## gas-phase dissociative ionization e⁻ + MeN=CH2 → CH2NCH2 + H⁺ + 2 e⁻, parent molecule: N-methylmethanimine
ωB97M-V//ωB97X-D3(BJ) results
thermochemical threshold Eth(0 K): 17.17 eV

## e + MnO2Cl → Cl + MnO2+ + 2e (dissociative ionization, gas phase)
CCSD(T)//ωB97X-D3(BJ) results
remark: not checked against measurements; some of this molecule's thresholds have a large triples correction; a ground state's spin is unsure; spin-contaminated
thermochemical threshold Eth(0 K): 13.45 eV

## the gas-phase dissociative ionization e⁻ + ClO3F → ClO2F + O⁺ + 2 e⁻
r²SCAN-D4//ωB97X-D3(BJ) results
remark: not checked against measurements
thermochemical threshold Eth(0 K): 16.01 eV

## the gas-phase ion-pair formation e⁻ + tBu-dad → (CH3)3CNCHCNC(CH3)3⁺ + H⁻ + e⁻, parent molecule: 1,4-di-tert-butyl-1,4-diazabutadiene
ωB97M-V//ωB97X-D3(BJ) results
remark: not checked against measurements
thermochemical threshold Eth(0 K): 8.81 eV

## dissociative (e,2e) ionization of gas-phase SbO(OH)2 to OH⁺ and neutral SbO(OH)
PBE0-D3(BJ)//ωB97X-D3(BJ) results
remark: not checked against measurements
thermochemical threshold Eth(0 K): 14.88 eV

## the gas-phase dissociative ionization e⁻ + Ir(EtCp)(CO)2 → Ir(CO)2⁺ + EtCp + 2 e⁻
ωB97M-V//ωB97X-D3(BJ) results
remark: not checked against measurements; a ground state's spin is unsure
thermochemical threshold Eth(0 K): 12.53 eV

## formation of the AsCl⁺/Cl⁻ ion pair in electron collisions with free AsCl2 molecules
r²SCAN-D4//ωB97X-D3(BJ) results
remark: not checked against measurements
thermochemical threshold Eth(0 K): 8.72 eV

## gas-phase ion-pair formation e⁻ + AlCl(NMe2)2 → AlCl(NMe2)⁺ + NMe2⁻ + e⁻
B2GP-PLYP-D3(BJ)//ωB97X-D3(BJ) results
remark: not checked against measurements
thermochemical threshold Eth(0 K): 10.49 eV

## e + C2F3 → F + CF2C+ + 2e (dissociative ionization, gas phase), parent molecule: trifluorovinyl radical
PBE0-D3(BJ)//ωB97X-D3(BJ) results
remark: not checked against measurements
thermochemical threshold Eth(0 K): 15.43 eV

## InHF + F⁺ + 2e⁻ channel in the electron ionization of gas-phase InHF2
r²SCAN-D4//ωB97X-D3(BJ) results
remark: not checked against measurements
thermochemical threshold Eth(0 K): 22.22 eV

## gas-phase dissociative electron attachment e⁻ + SbH2(OMe) → SbH2 + OCH3⁻
B2GP-PLYP-D3(BJ)//ωB97X-D3(BJ) results
remark: not checked against measurements
thermochemical threshold Eth(0 K): 1.24 eV

## capture of a free electron by vapor-phase IrF3(NH2) with dissociation to IrF3⁻ + NH2
B2GP-PLYP-D3(BJ)//ωB97X-D3(BJ) results
remark: not checked against measurements; a ground state's spin is unsure
thermochemical threshold Eth(0 K): 0.19 eV

## gas-phase dissociative ionization e⁻ + SnH(vinyl) → Sn(vinyl) + H⁺ + 2 e⁻
PBE0-D3(BJ)//ωB97X-D3(BJ) results
remark: not checked against measurements
thermochemical threshold Eth(0 K): 16.15 eV

## the gas-phase ion-pair formation e⁻ + BeBr → Be⁺ + Br⁻ + e⁻
CCSD(T)//ωB97X-D3(BJ) results
remark: not checked against measurements
thermochemical threshold Eth(0 K): 9.10 eV

## gas-phase ion-pair formation e⁻ + SbH2Me → SbHMe⁺ + H⁻ + e⁻
CCSD(T)//ωB97X-D3(BJ) results
remark: not checked against measurements
thermochemical threshold Eth(0 K): 10.05 eV

## gas-phase F⁺ formation via e⁻ + LaF → La + F⁺ + 2e⁻
CCSD(T)//ωB97X-D3(BJ) results
remark: not checked against measurements; includes a large, rough spin-orbit shift; spin-contaminated; an atom's spin-orbit lowering may be too small
thermochemical threshold Eth(0 K): 23.94 eV